HfPtS2Se2, isolated sheet, +3.2% biaxial strain in its plane / SevenNet-0 (machine-learned potential) / strain energy Es: 11.59 meV atom⁻¹ / avg. in-plane σ2D (tension > 0): 1.521 N/m
tetragonal lead titanate, +2% biaxial strain in the (001) plane / r²SCAN / strain energy Es: 4.050 meV atom⁻¹ / average in-plane normal stress (+ tensile, − compressive): 2.461 GPa
HfZrNbN3 (space group Imm2), -0.8% biaxial strain in the (001) plane / PET-OMAD-S (machine-learned potential) / strain energy Es: 2.097 meV atom⁻¹ / average in-plane normal stress (+ tensile, − compressive): -3.837 GPa
In3NPAs (space group P3m1), +4.5% biaxial strain in the (0001) plane / PET-OMAD-S (machine-learned potential) / strain energy Es: 33.98 meV atom⁻¹ / average in-plane normal stress (+ tensile, − compressive): 5.080 GPa
layered alpha-lithium aluminate, +1% biaxial strain in the (0001) plane / rigid-ion Morse (force field) / strain energy Es: 2.530 meV atom⁻¹ / average in-plane normal stress (+ tensile, − compressive): 5.016 GPa
Si3Ge2Sn (space group P3m1), +0.5% biaxial strain in the (0001) plane / PBEsol / strain energy Es: 0.534 meV atom⁻¹ / average in-plane normal stress (+ tensile, − compressive): 0.817 GPa
cesium lithium chromate (space group F-43m), +3% biaxial strain in the (111) plane / PBEsol / strain energy Es: 6.818 meV atom⁻¹ / average in-plane normal stress (+ tensile, − compressive): 1.825 GPa
ordered MgSn0.5Si0.5O3 (space group R3), +3.6% uniaxial strain along [0001] / PBE+D3(BJ) / strain energy Es: 9.627 meV atom⁻¹ / stress along the uniaxial loading direction (positive for tension): 8.383 GPa